Calculations on SrPtGe2Si (I4mm) with DFT-r2SCAN yield a states at Fermi level with spin-orbit coupling of 0.30 per eV per atom.
With DFT-r2SCAN, we obtain for Cu2AuSn4 (R-3m) a states at Fermi level with spin-orbit coupling of 0.34 per eV per atom.
With DFT-r2SCAN, we obtain for WFeSi (tungsten iron silicide) (Pnma) a states at Fermi level with spin-orbit coupling of 0.67 per eV per atom and a cohesive energy with spin-orbit coupling of 5.77 eV/atom.
With r2SCAN+rVV10, we obtain for K3Np3SnSe8 (potassium neptunium tin selenide) (R-3m) a states at Fermi level with spin-orbit coupling of 0.42 per eV per atom.
With DFT-r2SCAN, we obtain for Tb2Au2In (P4/mbm) a states at Fermi level with spin-orbit coupling of 0.65 per eV per atom.
Calculations on VFeSb (vanadium iron antimonide) (F-43m) with DFT-r2SCAN yield a states at Fermi level with spin-orbit coupling of 0.22 per eV per atom.
Calculations on Ag2PbPdCl8 (silver lead palladium chloride) (P2/m) with r2SCAN+rVV10 yield a states at Fermi level with spin-orbit coupling of 0.09 per eV per atom.
With DFT-r2SCAN, we obtain for Ba2Rh3IrO12 (barium rhodium iridium oxide) (R3m) a states at Fermi level with spin-orbit coupling of 0.40 per eV per atom.
With DFT-r2SCAN, we obtain for Pd8SiTe2 (C2/m) a states at Fermi level with spin-orbit coupling of 0.34 per eV per atom.
Calculations on the Mn-Pd-Pt compound MnPd2Pt5 (I4/mmm) with DFT-r2SCAN yield a states at Fermi level with spin-orbit coupling of 0.90 per eV per atom.
Calculations on the Ti-Ru-Pt compound Ti2RuPt (P4/mmm) with DFT-r2SCAN yield a states at Fermi level with spin-orbit coupling of 1.03 per eV per atom and a cohesive energy with spin-orbit coupling of 5.95 eV/atom.
Calculations on the Ti-Pt-Ga compound TiPt6Ga (P4/mmm) with DFT-r2SCAN yield a states at Fermi level with spin-orbit coupling of 0.47 per eV per atom.
With DFT-r2SCAN, we obtain for the Ca-Y-Pt compound Ca4YPt5 (P4/mmm) a states at Fermi level with spin-orbit coupling of 0.25 per eV per atom and a cohesive energy with spin-orbit coupling of 4.77 eV/atom.
With r2SCAN+rVV10, we obtain for the Y-Ga-Bi compound Y2GaBi (Cmcm) a states at Fermi level with spin-orbit coupling of 0.36 per eV per atom.
With DFT-r2SCAN, we obtain for the Au-In-Sn compound Au2InSn (Pm) a states at Fermi level with spin-orbit coupling of 0.34 per eV per atom.
Calculations on Ra4LuMn3O12 (R-3m) with r2SCAN+U yield a states at Fermi level with spin-orbit coupling of 0.46 per eV per atom.
With DFT-r2SCAN, we obtain for the Ca-Au compound Ca5Au2 (C2/c) a states at Fermi level with spin-orbit coupling of 0.80 per eV per atom.
With DFT-r2SCAN, we obtain for the Pd-Pt-Sn compound Pd4Pt4Sn (I4/mmm) a states at Fermi level with spin-orbit coupling of 0.95 per eV per atom.
Calculations on NbWSi (niobium tungsten silicide) (Pnma) with DFT-r2SCAN yield a states at Fermi level with spin-orbit coupling of 0.55 per eV per atom and a cohesive energy with spin-orbit coupling of 6.63 eV/atom.
With DFT-r2SCAN, we obtain for the Sc-Ru-Pd-Sn compound Sc4RuPd2Sn (R-3m) a states at Fermi level with spin-orbit coupling of 0.28 per eV per atom.
With DFT-r2SCAN, we obtain for Cr3Si-type Ti3Pt a states at Fermi level with spin-orbit coupling of 0.72 per eV per atom and a cohesive energy with spin-orbit coupling of 5.47 eV/atom.
Calculations on the Hf-Rh-Ir compound Hf4RhIr3 (I4/mmm) with DFT-r2SCAN yield a states at Fermi level with spin-orbit coupling of 0.65 per eV per atom and a cohesive energy with spin-orbit coupling of 7.02 eV/atom.
With DFT-r2SCAN, we obtain for the Mn-Rh-Pt compound Mn2Rh3Pt4 (C2/m) a states at Fermi level with spin-orbit coupling of 0.97 per eV per atom and a cohesive energy with spin-orbit coupling of 5.10 eV/atom.
Calculations on Sc2W4Al3C3 (scandium tungsten aluminum carbide) (C2/c) with DFT-r2SCAN yield a states at Fermi level with spin-orbit coupling of 0.52 per eV per atom and a cohesive energy with spin-orbit coupling of 6.38 eV/atom.